Calculated properties

r2SCAN+rVV10 predicts that N-doped tetragonal (P42/nmc) ZrO$_{2}$ with N on 3.12% of anion sites and charge-compensating O vacancies on 1.56% of O sites (coherent with the polar phase's (111) plane at -2% biaxial strain, in its own energetically preferred orientation, Zr$_{32}$O$_{61}$N$_{2}$ simulation cell) (remark: not checked against measurements) has a shortest edge of the pseudocubic cell of 5.076 Å, a middle edge of the pseudocubic cell of 5.076 Å and a longest edge of the pseudocubic cell of 5.180 Å.
DFT (PBEsol) gives Si-doped monoclinic Hf$_{0.5}$Zr$_{0.5}$O$_{2}$ (P21/c) with 9.38% of cation sites substituted (unstressed, disorder represented by a single Zr$_{15}$Hf$_{14}$Si$_{3}$O$_{64}$ quasirandom cell) (remark: not checked against measurements; the monoclinic phase is strongly distorted) a shortest edge of the pseudocubic cell of 5.082 Å, a middle edge of the pseudocubic cell of 5.090 Å and a longest edge of the pseudocubic cell of 5.340 Å.
r2SCAN+rVV10 predicts that non-polar orthorhombic (Pbcn) HfO2 with B on 6.25% of the cation sites and compensating vacancies on 1.56% of the O sites (stress-free, one quasi-random Hf30B2O63 cell) (remark: not checked against measurements) has a shortest edge of the pseudocubic cell of 4.893 Å, a middle edge of the pseudocubic cell of 5.173 Å and a longest edge of the pseudocubic cell of 5.699 Å.
DFT-LDA gives t-HfO$_{2}$:Gd (P42/nmc) with 6.25% Gd on the cation sublattice and 1.56% charge-compensating V_O on the O sublattice (-3% biaxial strain relative to the polar phase's (111) plane, lowest-energy orientation for this phase, one Hf$_{30}$Gd$_{2}$O$_{63}$ SQS cell) (remark: not checked against measurements; the tetragonal cell is distorted, and is tetragonal only on average) a shortest edge of the pseudocubic cell of 5.063 Å, a middle edge of the pseudocubic cell of 5.084 Å and a longest edge of the pseudocubic cell of 5.197 Å.
r2SCAN+rVV10 gives monoclinic (P21/c) HfO2 with Ga on 9.38% of the cation sites and P on 9.38% of the cation sites (stress-free, one quasi-random Hf26Ga3P3O64 cell) (remark: not checked against measurements) a shortest edge of the pseudocubic cell of 5.063 Å, a middle edge of the pseudocubic cell of 5.167 Å and a longest edge of the pseudocubic cell of 5.333 Å.
DFT (PBEsol) predicts that monoclinic HfO$_{2}$, space group P21/c, doped with strontium (6.25% of cation sites) and containing 3.12% compensating oxygen vacancies (-2% biaxial strain relative to the polar phase's (001) plane, lowest-energy orientation for this phase, one Hf$_{30}$Sr$_{2}$O$_{62}$ SQS cell) (remark: not checked against measurements) has a shortest edge of the pseudocubic cell of 4.922 Å, a middle edge of the pseudocubic cell of 5.149 Å and a longest edge of the pseudocubic cell of 5.384 Å.
DFT (PBEsol) predicts that Ti-doped monoclinic Hf$_{0.5}$Zr$_{0.5}$O$_{2}$ (P21/c) with 18.8% of cation sites substituted (unstressed, disorder represented by a single Hf$_{13}$Zr$_{13}$Ti$_{6}$O$_{64}$ quasirandom cell) (remark: not checked against measurements) has a shortest edge of the pseudocubic cell of 5.057 Å, a middle edge of the pseudocubic cell of 5.137 Å and a longest edge of the pseudocubic cell of 5.255 Å.
DFT (PBEsol) predicts that antipolar o-ZrO$_{2}$ (Pbca) with Ge substituted at 6.25% of the cation sites (+1% biaxial strain relative to the polar phase's (001) plane, lowest-energy orientation for this phase, one Zr$_{30}$Ge$_{2}$O$_{64}$ SQS cell) (remark: not checked against measurements) has a shortest edge of the pseudocubic cell of 4.958 Å, a middle edge of the pseudocubic cell of 5.083 Å and a longest edge of the pseudocubic cell of 5.332 Å.
r2SCAN+rVV10 gives germanium-doped tetragonal-phase Hf$_{0.5}$Zr$_{0.5}$O$_{2}$ (P42/nmc), doping level 6.25% of cation sites (-2% biaxial strain relative to the polar phase's (111) plane, lowest-energy orientation for this phase, one Hf$_{15}$Zr$_{15}$Ge$_{2}$O$_{64}$ SQS cell) (remark: not checked against measurements; the tetragonal cell is distorted, and is tetragonal only on average) a shortest edge of the pseudocubic cell of 5.050 Å, a middle edge of the pseudocubic cell of 5.058 Å and a longest edge of the pseudocubic cell of 5.211 Å.
r2SCAN+rVV10 gives P21/c HfO$_{2}$ with 6.25% of the cations replaced by La and 6.25% by Nb (-2% biaxial strain relative to the polar phase's (001) plane, lowest-energy orientation for this phase, one Hf$_{28}$La$_{2}$Nb$_{2}$O$_{64}$ SQS cell) (remark: not checked against measurements) a shortest edge of the pseudocubic cell of 4.957 Å, a middle edge of the pseudocubic cell of 5.152 Å and a longest edge of the pseudocubic cell of 5.363 Å.
DFT (PBEsol) predicts that P21/c-Hf$_{0.5}$Zr$_{0.5}$O$_{2}$ (-2% biaxial strain relative to the polar phase's (101) plane, lowest-energy orientation for this phase, one Hf$_{16}$Zr$_{16}$O$_{64}$ SQS cell) (remark: not checked against measurements; the monoclinic phase is strongly distorted) has a shortest edge of the pseudocubic cell of 4.934 Å, a middle edge of the pseudocubic cell of 5.191 Å and a longest edge of the pseudocubic cell of 5.471 Å.
r2SCAN+rVV10 predicts that antipolar orthorhombic (Pbca) Hf$_{0.5}$Zr$_{0.5}$O$_{2}$ with Y on 6.25% of cation sites, compensating vacancies on 1.56% and uncompensated vacancies on 1.56% of O sites (unstressed, disorder represented by a single Hf$_{15}$Zr$_{15}$Y$_{2}$O$_{62}$ quasirandom cell) (remark: not checked against measurements) has a shortest edge of the pseudocubic cell of 5.029 Å, a middle edge of the pseudocubic cell of 5.081 Å and a longest edge of the pseudocubic cell of 5.251 Å.